Simulation summary

HSE06 ΔSCF on r²SCAN geometries predicts that Al on La's site next to Y on La's site in hexagonal La2O3 in P-3m1 (charge 0, atom: Y with 7 O at 2.20 to 2.77 Å and 1 Al at 3.22 Å, part of the defect) (remark: such values missed their lab check, which had only other elements) has an Y 3d binding energy minus that of yttrium substituting for lanthanum in charge state 0 of 0.06 eV. r²SCAN ΔSCF gives Al-site Y next to O-site N in sapphire (aluminum(III) oxide) (charge +1, atom: Y with 9 O at 2.08 to 3.07 Å and 1 N at 2.19 Å, part of the defect) (remark: such values missed their lab check, which had only other elements) an Y 3d binding energy minus that of yttrium substituting for aluminum in charge state 0 of 0.86 eV, an initial-state Y 3d binding-energy shift with respect to the Y_Al defect with charge 0 of 1.05 eV and a final-state contribution to the Y 3d core-level shift relative to Y on the Al site in charge state 0 of -0.19 eV. HSE06 ΔSCF on r²SCAN geometries predicts that a H interstitial next to Y-site Al in cubic yttrium sesquioxide in Ia-3, No. 206 (charge +1, on the Y site with 6 O at 2.25 to 2.33 Å, atom: Y with 6 O at 2.22 to 2.46 Å, 4.0 Å from the defect) (remark: such values missed their lab check, which had only other elements) has an Y 3d XPS chemical shift vs. the equivalent site in the defect-free crystal of 0.58 eV and an Y 3d core-level binding energy shift relative to the average over Y sites in the perfect crystal of 0.55 eV. r²SCAN ΔSCF gives Al on Ti's site next to Y on Ti's site in anatase TiO2 in I41/amd (charge 0, atom: Y with 6 O at 2.11 to 2.28 Å, part of the defect) (remark: such values missed their lab check, which had only other elements) an Y 3d binding energy minus that of yttrium substituting for titanium in charge state -1 of 0.78 eV, an initial-state Y 3d binding-energy shift with respect to the Y_Ti defect with charge -1 of 0.82 eV and a final-state contribution to the Y 3d core-level shift relative to Y on the Ti site in charge state -1 of -0.04 eV.